Simulation summary

- the reaction Rh(CH2CHCH2)(CO)* → Rh(CO)* + CH2CHCH2* on Al/Rh-terminated RhAl(110): optB88-vdW//rev-vdW-DF2 (remark: the same calculation in rev-vdW-DF2 missed its lab check; close to its periodic image, so may depend on the cell's size) activation energy (Ea) relative to the adsorbed reactant state 1.06 eV
- reaction Mo(N(CH3)2)4* → Mo(CH3NCH2)(N(CH3)2)3* + H* on Mo(110) precovered with 11.4 H per nm², surface cell area 1.75 nm²: optB88-vdW//rev-vdW-DF2 (remark: the same calculation in rev-vdW-DF2 missed its lab check on clean surfaces' barriers) activation energy (Ea) relative to the adsorbed reactant state 0.71 eV, transition-state energy referenced to the vapour-phase reactant -2.24 eV, coverage-induced shift of the transition-state energy from its clean-surface value, both relative to the gas phase 1.29 eV
- dissociation of adsorbed CH₃CCHC(CH₂)O into adsorbed CH₃CCHCCH₂ and O on the Co/Si-terminated CoSi(100) surface: r²SCAN+rVV10//rev-vdW-DF2 (remark: the same calculation in rev-vdW-DF2 missed its lab check; the slab's lower magnetic state isn't used) activation energy (Ea) relative to the adsorbed reactant state 0.83 eV
- SiCl₃I* dissociation to SiCl₃* + I* over Si-terminated HfSi(210) (lattice constants b < c < a): optB88-vdW//rev-vdW-DF2 (remark: the same calculation in rev-vdW-DF2 missed its lab check; an adsorbate has partly split; the barrier may be too low, as DFT didn't follow the whole path; it probably has a faster way to split) activation energy (Ea) relative to the adsorbed reactant state 0.15 eV
- the reaction WO2Cl2* → WOCl2* + O* on W(110): rev-vdW-DF2 (remark: this method missed its lab check; a pose with a barely broken bond is lower; the saddle has no imaginary mode on a rigid slab; it probably has a faster way to split; further bonds break past the saddle) activation energy (Ea) relative to the adsorbed reactant state 0.28 eV
- WCl₅* → WCl₄* + Cl* on Si-terminated tetragonal WSi₂(112) with 14.5 preadsorbed Si atoms/nm², surface cell area 1.24 nm²: rev-vdW-DF2 (remark: this method missed its lab check on clean surfaces' barriers; the search may have missed a lower arrangement of the layer) activation energy (Ea) relative to the adsorbed reactant state 0.20 eV, transition-state energy referenced to the vapour-phase reactant -2.65 eV, coverage-induced shift of the transition-state energy from its clean-surface value, both relative to the gas phase 0.15 eV
- Al(CH₃CH(CH₂)CH₃)F(ad) dissociation to Al(CH₃CH(CH₂)CH₃)(ad) + F(ad) over NiAl(110) (Al/Ni termination): optB88-vdW//rev-vdW-DF2 (remark: the same calculation in rev-vdW-DF2 missed its lab check; the top lies below the separated reactants or products) activation energy (Ea) relative to the adsorbed reactant state 0.67 eV
- reaction Ti(N(CH3)2)Cl* → TiCl* + N(CH3)2* on Si-terminated C54-TiSi2(111): RPBE//rev-vdW-DF2 (remark: the top lies below the separated reactants or products) activation energy (Ea) relative to the adsorbed reactant state 0.02 eV
- detachment of CH₂C(CH)CH₂ from the Ru adatom of Ru(CH₂C(CH)CH₂)* on Ru(101̄5), with CH₂C(CH)CH₂ remaining on the surface: RPBE//rev-vdW-DF2 (remark: the barrier may be too low, as DFT didn't follow the whole path) activation energy (Ea) relative to the adsorbed reactant state 0.60 eV
- the reaction SiHF2* → SiHF* + F* on Si-terminated NiSi2(111): r²SCAN+rVV10//rev-vdW-DF2 (remark: the same calculation in rev-vdW-DF2 missed its lab check) activation energy (Ea) relative to the adsorbed reactant state 0.98 eV
- dissociation of adsorbed SiClCH₂CHCH₂ into adsorbed SiCH₂CHCH₂ and an adsorbed Cl atom on Si-terminated MnP-type RhSi(011) (axes b < a < c): RPBE//rev-vdW-DF2 activation energy (Ea) relative to the adsorbed reactant state 0.09 eV
- dissociation of adsorbed Mo(NH)Br into adsorbed MoNBr and H on Mo/N-terminated β-Mo₂N(001): rev-vdW-DF2 (remark: this method missed its lab check) activation energy (Ea) relative to the adsorbed reactant state 1.04 eV
- elementary step CH₃CCH* + * → CH₃CC* + H* on Co(0001): optB88-vdW//rev-vdW-DF2 (remark: the same calculation in rev-vdW-DF2 missed its lab check) activation energy (Ea) relative to the adsorbed reactant state 0.94 eV, transition-state energy referenced to the vapour-phase reactant -1.72 eV
- reaction tmm* → CH2C(CH)CH2* + H* on Si-terminated tetragonal MoSi2(112), tmm: trimethylenemethane: rev-vdW-DF2 (remark: this method missed its lab check) activation energy (Ea) relative to the adsorbed reactant state 1.25 eV
- reaction Al(EtCp)Cl2* → Al(EtCp)Cl* + Cl* on Al-terminated RuAl(100): r²SCAN+rVV10//rev-vdW-DF2 (remark: the same calculation in rev-vdW-DF2 missed its lab check; the saddle has no imaginary mode on a rigid slab; the top lies below the separated reactants or products) activation energy (Ea) relative to the adsorbed reactant state 0.30 eV, transition-state energy referenced to the vapour-phase reactant -2.00 eV
- cyclo[CCHCHCHCH]* -> cyclo[CCCHCHCH]* + H* on Si-terminated TaSi₂(101̄2): RPBE//rev-vdW-DF2 activation energy (Ea) relative to the adsorbed reactant state 1.10 eV